Simulation summary

Q: What does PBE+D3(BJ) give for ordered GaTe₀.₅Se₀.₅ (P3m1)?
A: The bulk modulus K is 29 GPa.

Q: What does PET-OMAD-S (machine-learned potential) give for a (010) slab of orthorhombic PbCl₂ (film 6.7 angstroms in thickness)?
A: The surface energy per unit area is 0.16 J/m2.

Q: What does r2SCAN+SOC give for the (010) surface of Ga2Al2N3As (Cm) (8.4 Å film) (remark: doubtful: it includes the strain energy of another functional's geometry)?
A: The surface energy per unit area is 0.58 J/m2.

Q: What does GGA-PBE give for a (112̄0) slab of CuPt-ordered In₀.₅Ga₀.₅P (film 8.1 angstroms in thickness)?
A: The E_vac − E_VBM is 5.31 eV.

Task: estimate the GGA-PBEsol result for a neutral V_{Si} center in ordered Si₀.₅Ge₀.₂₅Sn₀.₂₅ (P4̄m2) (biaxially strained by +2% in the (001) plane, cell of 32 atoms).
Answer: computed energy separation between the highest filled and lowest empty states 0.000 eV

Task: estimate the GGA-PBE result for a (101̄0) slab of Ta₂NbC₃ (P3̄m1) (film 5.5 angstroms in thickness).
Answer: work function 4.28 eV

Task: estimate the GGA-PBEsol result for OsSbSe (P2₁/c).
Answer: average volume per atom 19.8 Å^3/atom

Task: estimate the GGA-PBEsol result for ordered In₀.₅Al₀.₅P₀.₅Sb₀.₂₅As₀.₂₅ (Pm).
Answer: cell parameter a 7.240 Å, cell length b 4.168 Å, lattice constant c 7.203 Å, ρ 4.395 g/cc, ⟨d_NN⟩ 2.464 Å and As–neighbour distance averaged over the 4 closest atoms 2.557 Å

Q: What does GGA-PBE give for the (100) surface of theta-Al2O3 (C2/m) (11.6 Å film)?
A: The E_vac − E_VBM is 6.94 eV.

Q: What does PBE0@PBE give for a (100) slab of Si₂CN₄ (Aea2) (film 8.3 angstroms in thickness)?
A: The computed bandgap energy is 5.77 eV.

Q: What does PBE+D3(BJ) give for a sheet of PbHgSeTe (P6₃mc) (1-layer-thick film)?
A: The ⟨d_NN⟩ is 2.811 Å, the vertical height h between the lowest and highest atoms is 5.396 Å and the cell parameter a is 4.382 Å.

Task: estimate the PBE+D3 result for a (112̄0) slab of ZnSnN₂ (P6̄m2) (film 7.3 angstroms in thickness) (remark: doubtful: it includes the strain energy of another functional's geometry).
Answer: surface energy per unit area 1.11 J/m2

Task: estimate the LDA result for a (110) slab of TiTaSi₄ (F222) (film 8.3 angstroms in thickness) (remark: doubtful: it includes the strain energy of another functional's geometry).
Answer: surface energy per unit area 2.77 J/m2

Q: What does HSE06@PBE give for a sheet of BiSbTe₃ (R3m) (thickness of 3 layers) (remark: doubtful)?
A: The EA is 4.29 eV.

Task: estimate the GGA-PBE result for a (110) slab of ordered Ba₀.₅Sr₀.₅PtSb₃ (Amm2) (film 5.3 angstroms in thickness).
Answer: EA 3.54 eV

Task: estimate the GGA-PBEsol result for a (101̄0) slab of InGa₂P₃ (P6₃mc) (film 6.8 angstroms in thickness).
Answer: E_vac − E_VBM 5.13 eV